r2SCAN+rVV10 gives the etch reaction AlF3(s) + Hhfac(g) → AlF2(hfac)(g) + HF(g) of bulk AlF3 (space group R-3c) an overall reaction energy per removed atom of 2.48 eV.

ωB97M-V//r2SCAN+rVV10 predicts that the reaction Hf* + 4 F* + 2 Si(CH3)3(OCH3)(g) → Hf vacancy + HfF2(OCH3)2(g) + 2 SiF(CH3)3(g) at a top Hf atom (originally bonded to 6 F) on amorphous form of HfF4 (1.39 nm² cell) (remark: r2SCAN+rVV10 missed its lab check on which materials etch; one site of one small amorphous model) has an overall reaction energy per removed atom of 2.77 eV.